First-principles data

## a-MoO3 surface (4.1 OH nm⁻²) representing the native oxide of molybdenum, reaction O-H* + Hf(NMe2)4 → O-Hf(NMe2)3* + HNMe2 (Hf(NMe2)4 = tetrakis(dimethylamido)hafnium) at a full inhibitor layer of ethanol (bound by EtOH + OH* → C2H5O* + H2O; 3.4 per nm²), 1.46 nm² cell
optB88-vdW//r2SCAN+rVV10 results
remark: not checked against measurements; may be too low, as electrons probably enter the slab's coarsely sampled conduction band; one patch of a glass that a learned potential made
ΔE_rxn (separated reactants → separated products): -1.75 eV

## bare ruthenium(0001), reaction [C2H4S2]H* + Ru(EtCp)2 → [C2H4S2]Ru(EtCp)* + EtCpH (Ru(EtCp)2 = bis(ethylcyclopentadienyl)ruthenium) at a full inhibitor layer of 1,2-ethanedithiol (bound by ethanedithiol → C2H5S2* + ½ H2; 3.2 per nm²), 1.57 nm² cell
r2SCAN+rVV10 results
remark: not checked against measurements; other bonds change too
ΔE_rxn (separated reactants → separated products): -1.23 eV